Simulation summary

Th2ScNi2 (No. 127) by r2SCAN → ratio of absorption cross-section to particle volume for a small sphere suspended in water at wavelengths of 400 to 700 nm 14 μm²/μm³, ratio of absorption cross-section to particle volume for a small sphere suspended in water at wavelengths of 700 to 1350 nm 3.9 μm²/μm³
Hf5Ni2Pt (No. 72) by r2SCAN → ratio of absorption cross-section to particle volume for a small sphere suspended in water at wavelengths of 400 to 700 nm 16 μm²/μm³, ratio of absorption cross-section to particle volume for a small sphere suspended in water at wavelengths of 700 to 1350 nm 4.5 μm²/μm³
LaPd4Ga2Al (R-3m) by r2SCAN → ratio of absorption cross-section to particle volume for a small sphere suspended in water at wavelengths of 400 to 700 nm 31 μm²/μm³, ratio of absorption cross-section to particle volume for a small sphere suspended in water at wavelengths of 700 to 1350 nm 3.6 μm²/μm³
Ti7WN8 (No. 225) by r2SCAN → ratio of absorption cross-section to particle volume for a small sphere suspended in water at wavelengths of 400 to 700 nm 47 μm²/μm³, ratio of absorption cross-section to particle volume for a small sphere suspended in water at wavelengths of 700 to 1350 nm 1.5 μm²/μm³
NiIr2InB (P4/mmm) by r2SCAN → ratio of absorption cross-section to particle volume for a small sphere suspended in water at wavelengths of 400 to 700 nm 16 μm²/μm³, ratio of absorption cross-section to particle volume for a small sphere suspended in water at wavelengths of 700 to 1350 nm 5.0 μm²/μm³
ZrInSb (No. 129) by r²SCAN+rVV10 → ratio of absorption cross-section to particle volume for a small sphere suspended in water at wavelengths of 400 to 700 nm 11 μm²/μm³, ratio of absorption cross-section to particle volume for a small sphere suspended in water at wavelengths of 700 to 1350 nm 3.4 μm²/μm³
CuNbS3 (No. 63) by r2SCAN → ratio of absorption cross-section to particle volume for a small sphere suspended in water at wavelengths of 400 to 700 nm 8.7 μm²/μm³, ratio of absorption cross-section to particle volume for a small sphere suspended in water at wavelengths of 700 to 1350 nm 2.4 μm²/μm³
Mg2Ga (No. 62) by r2SCAN → ratio of absorption cross-section to particle volume for a small sphere suspended in water at wavelengths of 400 to 700 nm 6.7 μm²/μm³, ratio of absorption cross-section to particle volume for a small sphere suspended in water at wavelengths of 700 to 1350 nm 2.5 μm²/μm³
Au8Al2Si (Immm) by r2SCAN → ratio of absorption cross-section to particle volume for a small sphere suspended in water at wavelengths of 400 to 700 nm 17 μm²/μm³, ratio of absorption cross-section to particle volume for a small sphere suspended in water at wavelengths of 700 to 1350 nm 3.6 μm²/μm³
SrZnGaAl2 (No. 107) by r2SCAN → ratio of absorption cross-section to particle volume for a small sphere suspended in water at wavelengths of 400 to 700 nm 10 μm²/μm³, ratio of absorption cross-section to particle volume for a small sphere suspended in water at wavelengths of 700 to 1350 nm 5.8 μm²/μm³
CaCu6As2 (No. 123) by r2SCAN → ratio of absorption cross-section to particle volume for a small sphere suspended in water at wavelengths of 400 to 700 nm 22 μm²/μm³, ratio of absorption cross-section to particle volume for a small sphere suspended in water at wavelengths of 700 to 1350 nm 8.1 μm²/μm³
TaNbIrPt (No. 47) by r2SCAN → ratio of absorption cross-section to particle volume for a small sphere suspended in water at wavelengths of 400 to 700 nm 10 μm²/μm³, ratio of absorption cross-section to particle volume for a small sphere suspended in water at wavelengths of 700 to 1350 nm 6.1 μm²/μm³
Y3ScSi2 (No. 71) by r2SCAN → ratio of absorption cross-section to particle volume for a small sphere suspended in water at wavelengths of 400 to 700 nm 18 μm²/μm³, ratio of absorption cross-section to particle volume for a small sphere suspended in water at wavelengths of 700 to 1350 nm 5.5 μm²/μm³
TaNbWRu (No. 216) by r2SCAN → ratio of absorption cross-section to particle volume for a small sphere suspended in water at wavelengths of 400 to 700 nm 8.3 μm²/μm³, ratio of absorption cross-section to particle volume for a small sphere suspended in water at wavelengths of 700 to 1350 nm 2.2 μm²/μm³
Mg6Zn5Al (No. 65) by r2SCAN → ratio of absorption cross-section to particle volume for a small sphere suspended in water at wavelengths of 400 to 700 nm 7.4 μm²/μm³, ratio of absorption cross-section to particle volume for a small sphere suspended in water at wavelengths of 700 to 1350 nm 1.0 μm²/μm³
Y2Ni3PtAs4 (No. 115) by r2SCAN → ratio of absorption cross-section to particle volume for a small sphere suspended in water at wavelengths of 400 to 700 nm 17 μm²/μm³, ratio of absorption cross-section to particle volume for a small sphere suspended in water at wavelengths of 700 to 1350 nm 6.2 μm²/μm³
MoNi6Sb (No. 25) by r2SCAN → ratio of absorption cross-section to particle volume for a small sphere suspended in water at wavelengths of 400 to 700 nm 11 μm²/μm³, ratio of absorption cross-section to particle volume for a small sphere suspended in water at wavelengths of 700 to 1350 nm 3.1 μm²/μm³
Ni5Si2 (No. 66) by r2SCAN → ratio of absorption cross-section to particle volume for a small sphere suspended in water at wavelengths of 400 to 700 nm 20 μm²/μm³, ratio of absorption cross-section to particle volume for a small sphere suspended in water at wavelengths of 700 to 1350 nm 5.2 μm²/μm³
Zr4PN2S (No. 187) by r2SCAN → ratio of absorption cross-section to particle volume for a small sphere suspended in water at wavelengths of 400 to 700 nm 16 μm²/μm³, ratio of absorption cross-section to particle volume for a small sphere suspended in water at wavelengths of 700 to 1350 nm 4.8 μm²/μm³
WCo2Pt (No. 119) by r2SCAN → ratio of absorption cross-section to particle volume for a small sphere suspended in water at wavelengths of 400 to 700 nm 7.0 μm²/μm³, ratio of absorption cross-section to particle volume for a small sphere suspended in water at wavelengths of 700 to 1350 nm 3.3 μm²/μm³
La3Pd4Ag2 (C2/m) by r2SCAN → ratio of absorption cross-section to particle volume for a small sphere suspended in water at wavelengths of 400 to 700 nm 19 μm²/μm³, ratio of absorption cross-section to particle volume for a small sphere suspended in water at wavelengths of 700 to 1350 nm 6.9 μm²/μm³
Ag2Zn8Ga (No. 12) by r2SCAN → ratio of absorption cross-section to particle volume for a small sphere suspended in water at wavelengths of 400 to 700 nm 7.5 μm²/μm³, ratio of absorption cross-section to particle volume for a small sphere suspended in water at wavelengths of 700 to 1350 nm 1.4 μm²/μm³
manganese (No. 63) by r2SCAN → ratio of absorption cross-section to particle volume for a small sphere suspended in water at wavelengths of 400 to 700 nm 18 μm²/μm³, ratio of absorption cross-section to particle volume for a small sphere suspended in water at wavelengths of 700 to 1350 nm 8.9 μm²/μm³
CaB2C2 (P4/mbm) by r2SCAN → ratio of absorption cross-section to particle volume for a small sphere suspended in water at wavelengths of 400 to 700 nm 15 μm²/μm³, ratio of absorption cross-section to particle volume for a small sphere suspended in water at wavelengths of 700 to 1350 nm 4.3 μm²/μm³
VNiRuIr (Pmmm) by r2SCAN → ratio of absorption cross-section to particle volume for a small sphere suspended in water at wavelengths of 400 to 700 nm 6.4 μm²/μm³, ratio of absorption cross-section to particle volume for a small sphere suspended in water at wavelengths of 700 to 1350 nm 2.0 μm²/μm³
oP10-chromium tetraboride by r2SCAN → ratio of absorption cross-section to particle volume for a small sphere suspended in water at wavelengths of 400 to 700 nm 8.6 μm²/μm³, ratio of absorption cross-section to particle volume for a small sphere suspended in water at wavelengths of 700 to 1350 nm 4.0 μm²/μm³
Ti2PtAs2 (No. 194) by r2SCAN → ratio of absorption cross-section to particle volume for a small sphere suspended in water at wavelengths of 400 to 700 nm 16 μm²/μm³, ratio of absorption cross-section to particle volume for a small sphere suspended in water at wavelengths of 700 to 1350 nm 5.6 μm²/μm³
Y3Mg4Pd4 (No. 71) by r2SCAN → ratio of absorption cross-section to particle volume for a small sphere suspended in water at wavelengths of 400 to 700 nm 28 μm²/μm³, ratio of absorption cross-section to particle volume for a small sphere suspended in water at wavelengths of 700 to 1350 nm 4.1 μm²/μm³
Pd4Cu5 (No. 71) by r2SCAN → ratio of absorption cross-section to particle volume for a small sphere suspended in water at wavelengths of 400 to 700 nm 20 μm²/μm³, ratio of absorption cross-section to particle volume for a small sphere suspended in water at wavelengths of 700 to 1350 nm 4.5 μm²/μm³
Ca7Rh2Au2 (Imm2) by r2SCAN → ratio of absorption cross-section to particle volume for a small sphere suspended in water at wavelengths of 400 to 700 nm 28 μm²/μm³, ratio of absorption cross-section to particle volume for a small sphere suspended in water at wavelengths of 700 to 1350 nm 6.4 μm²/μm³
ScZn2 (No. 189) by r2SCAN → ratio of absorption cross-section to particle volume for a small sphere suspended in water at wavelengths of 400 to 700 nm 19 μm²/μm³, ratio of absorption cross-section to particle volume for a small sphere suspended in water at wavelengths of 700 to 1350 nm 5.1 μm²/μm³
La2TaIr4Si3 (No. 115) by r2SCAN → ratio of absorption cross-section to particle volume for a small sphere suspended in water at wavelengths of 400 to 700 nm 11 μm²/μm³, ratio of absorption cross-section to particle volume for a small sphere suspended in water at wavelengths of 700 to 1350 nm 5.7 μm²/μm³